Simulation summary

[r2SCAN+SOC] Pb₂CdSnTe₄ [P4mm, #99], -2.4% biaxial strain in the (110) plane: volume per atom = 31.2 Å^3/atom
[HSE] Cs₃AgTe [P6₃/m, #176]: E_f = -0.64 eV per atom
[r²SCAN] Ba₂TiSnO₆ [Fm-3m, #225]: calculated density = 6.655 g/cm³, mean nearest-neighbour (NN) spacing = 2.171 angstrom, lattice parameter along the a axis = 8.124 angstrom, avg. NN distance at the Ti site (6 neighbors) = 1.983 angstrom
[GGA-PBEsol] Ta₅TiN₆ [Imm2, #44]: lowest zone-centre optic mode frequency (negative when imaginary) = 147.1 cm⁻¹, λep = 0.207, conduction-electron mean free path at room temperature = 17.00 nm
[HSE12+SOC] Au₅InP [P4/mmm, #123]: electronic DOS in a window of about ±0.2 eV centered on the Fermi energy = 0.238 states/eV per atom
[GGA-PBEsol] Ga₃Al₂P₃Sb₂ [Imm2, #44]: calculated lowest direct band-gap energy E_dir = 0.317 eV
[GGA-PBEsol] In₂Al₂PBi₃ [P-4m2, #115] (remark: without LO-TO splitting): ω_max(Γ) = 304 cm⁻¹
[N12] LuYTa₂O₈ [P2, #3]: hole conductivity effective mass (directional harmonic mean) = 2.098 m₀
[r²SCAN] Mg₂Zn₂S₃Te [Amm2, #38], at 4 GPa: volume per atom = 22.0 Å^3/atom
[GGA-PBEsol] BaV2PdO8 [P-3]: volume per atom = 14.0 Å^3/atom
[WC] CsRbAu2F8 [Imm2]: volume per atom = 17.7 Å^3/atom
[HISS] Mg6HgSe3Te4 [R3m]: calculated Eg = 1.92 eV
[r²SCAN] AuCuIn₄ [P4/mmm, #123], +0.5% biaxial strain in the (110) plane (remark: without LO-TO splitting): ω_max(Γ) = 163 cm⁻¹
[GGA-PBEsol] MgLaMn2Al [I-4m2]: K0 = 77 GPa
[HSE] CsRbAuBr [F-43m]: volume per atom = 39.7 Å^3/atom
[r2SCAN+SOC] YPt3Ga4 [P4/mmm]: electronic DOS in a window of about ±0.2 eV centered on the Fermi energy = 0.452 states/eV per atom
[HSE] magnesium selenate (MgSeO₄) [Pmn2₁, #31] (remark: doubtful: it includes the strain energy of another functional's geometry): E_f = -1.45 eV per atom [measured: MgSeO4 (phase not stated): formation enthalpy = -968.51 kJ/mol (298 K)]
[MS-PBEl] Ag₄CuAl₅ [P4/mmm, #123], on the lattice of Ru4CuAl5: electronic DOS in a window of about ±0.2 eV centered on the Fermi energy = 0.279 states/eV per atom
[HSE12s] Ta8Hg [I4/mmm]: volume per atom = 18.3 Å^3/atom
[r²SCAN] Ag₄Ti₂S₂Te₃Se [P1, #1]: K0 = 35 GPa
[HSE] zinc-blende manganese mononitride [F-43m, #216]: calculated Eg = 0.45 eV
[PET-OMAD-S (machine-learned potential)] Cu₂ZnSiSe₂Te₂ [Fmm2, #42], +1% uniaxial strain along [001] (remark: without LO-TO splitting): ω_max(Γ) = 364 cm⁻¹
[HSE] MnPd₂ [C2/m, #12] (remark: not the ground state): calculated Eg = 0.00 eV
[EAM (force field)] MgFePt2 [P4/mmm], +1% biaxial strain in the (001) plane (remark: doubtful: it relaxed to a cell whose proportions differ from the given one's by over 8%): volume per atom = 15.2 Å^3/atom